Calculated properties

With DFT-HSE06, we obtain for holes in Ba₅Si₈O₂₁ (C2/c, monoclinic) (remark: The holes are so heavy that they may hop rather than move in bands, which the calculation assumes) a Seebeck coefficient (1e+18 cm⁻³ doping, 600 K) of 771 uV/K, a Seebeck coefficient (1e+19 cm⁻³ doping, 600 K) of 573 uV/K, a Seebeck coefficient (1e+20 cm⁻³ doping, 600 K) of 375 uV/K and a Seebeck coefficient (1e+21 cm⁻³ doping, 600 K) of 185 uV/K. Calculations on LaPtSi₂ (Cmcm, orthorhombic) with DFT-r2SCAN yield a root-mean-square displacement of lanthanum atoms along a at 298 K of 0.070 Å, a square root of the b-axis mean-square displacement of La at 298 K of 0.071 Å, a La c-axis RMS displacement at 298 K of 0.071 Å, a root-mean-square displacement of platinum atoms along a at 298 K of 0.069 Å, a square root of the b-axis mean-square displacement of Pt at 298 K of 0.067 Å and a Pt c-axis RMS displacement at 298 K of 0.066 Å.